Sr4Ti5Si4O22 in C2/m; r²SCANh; net spin moment: 0.00 μ_B/atom
B₅Os₃Y₂ in C2; DFT (r2SCAN); net spin moment: 0.00 μ_B/atom